Computed values

When Si(110) with top-site H termination (one H per top Si atom) and 4.8 Br per nm² substituted for H (lateral cell area of 1.25 nm²) is calculated with HSE06//r2SCAN+rVV10 (remark: r2SCAN+rVV10 missed its lab check on level shifts), the vacuum potential energy step change from the unmodified surface, relative to the deep-slab potential is 0.77 eV.
When initially bare rutile SnO2(110), after adsorbing 1.6 HCl per nm² (1.29 nm² cell) is calculated with rev-vdW-DF2//r2SCAN+rVV10 (remark: sensitive to the slab's thickness), the vacuum potential energy step change from the unmodified surface, relative to the deep-slab potential is -0.02 eV.
We ran HSE06//r2SCAN+rVV10 on bare AlN(10-10) following hydrogen adsorption, 6.5 × 10¹⁴ cm⁻² H added (lateral cell area of 0.93 nm²) and found that its vacuum potential energy step change from the unmodified surface, relative to the deep-slab potential is 0.66 eV.
We ran RPBE//r2SCAN+rVV10 on Si0.5Ge0.5(100), with OH on each dimer's Si and H on its Ge, on alternate sides of the row, after replacing 1.6 OH per nm² by Cl (lateral cell area of 1.23 nm²) (remark: one random arrangement of the alloy; r2SCAN+rVV10 missed its lab check on level shifts) and found that its vacuum potential energy step change from the unmodified surface, relative to the deep-slab potential is 0.40 eV.
We ran rev-vdW-DF2//r2SCAN+rVV10 on restructured amorphous Al2O3 bearing OH groups, of which 3.6 per nm² have been replaced with fluorine (lateral cell area of 1.11 nm²) (remark: a rebuilt layer, which a real surface needn't reach; one patch of a glass that a learned potential made) and found that its vacuum potential energy step change from the unmodified surface, relative to the deep-slab potential is 1.18 eV.
When a restructured surface of fluorine-containing amorphous SiO2 following exchange of 2.8 oxygen atoms per nm² for 2 F apiece (lateral cell area of 1.45 nm²) is calculated with HSE06//r2SCAN+rVV10 (remark: one patch of a glass that a learned potential made), the vacuum potential energy step change from the unmodified surface, relative to the deep-slab potential is 0.03 eV.
When Cl-doped monolayer MoS2, Cl substituting for S at 8.6 nm⁻² (lateral cell area of 1.40 nm²) is calculated with r2SCAN+rVV10 (remark: a rebuilt layer, which a real surface needn't reach), the vacuum potential energy step change from the unmodified surface, relative to the deep-slab potential is -0.89 eV.
We ran RPBE//r2SCAN+rVV10 on initially clean beta-Si3N4(10-10) after adsorption of 4.5 × 10¹⁴ HCl molecules/cm² (lateral cell area of 1.32 nm²) (remark: a rebuilt layer, which a real surface needn't reach) and found that its vacuum potential energy step change from the unmodified surface, relative to the deep-slab potential is -0.46 eV.